Ni₃Rh₃O₈ (P4₃32, No. 212); r2SCAN; ρ 6.85 g/cm^3; energy above the convex hull of competing phases 35 meV atom⁻¹; cohesive energy 4.78 eV/atom; D(E_F) 0.16 per eV per atom
Tl₂Ba₂Cu₃F₁₂ (Pn3̄, No. 201); r2SCAN; magnetic moment 0.2 Bohr magnetons per atom